DFT results

## Ti3Nb2C2N3 in Imm2
r2SCAN results
N(E) within ~0.4 eV of EF: 0.391 states/eV per atom

## TiPdGe in P31m, neutral Ge vacancy (next to 6 Pd and 3 Ti), 27-site supercell
PBEsol results
N(E) within ~0.4 eV of EF: 0.670 states/eV per atom